DFT results

- a free-standing (001) film of 6 cation layers cut from monoclinic (P21/c) Hf0.5Zr0.5O2, Hf and Zr in alternate planes, with 3 H2O taken up on each face per 27 Å² cell: HSE06 on r²SCAN+rVV10 geometries (remark: not checked against measurements; some molecules are loosely bound and turn easily; sensitive to the arrangement of H; the k-mesh can miss a band edge) χ (from bulk CBM, face with higher E_vac) 1.25 eV, depth of the bulk conduction band minimum below vacuum on the lower-vacuum-level side 1.01 eV
- vacuum-separated HfO2 (011) slab containing 7 cation layers and constructed from the monoclinic structure (space group P21/c), clean slab: r²SCAN+rVV10 (remark: not checked against measurements; the k-mesh can miss a band edge) χ (from bulk CBM, face with higher E_vac) 2.30 eV, depth of the bulk conduction band minimum below vacuum on the lower-vacuum-level side 1.81 eV
- a free-standing (001) film of 8 cation layers cut from polar orthorhombic (Pca21) ZrO2, polar axis c, with 1 × (OH⁻ added on the positive face and H⁺ added on the negative face) per 27 Å² cell: one-shot HSE06 on r²SCAN+rVV10 orbitals and geometries (remark: not checked against measurements; sensitive to the arrangement of H; the k-mesh can miss a band edge) E_ea relative to the bulk conduction-band edge (positively polarised face) 1.97 eV, electron affinity of the P− face measured from the bulk E_C 1.84 eV